First-principles data

NbMnNaO$_{3}$ (P3m1, no. 156) / r2SCAN+U, by a search for non-collinear orders / M$_{tot}$ (noncollinear) 0.00 μB per formula unit
WIr$_{2}$O$_{7}$ (P2$_{1}$/c, no. 14) / r2SCAN+rVV10 / ΔH$_{f}$ -1.45 eV atom⁻¹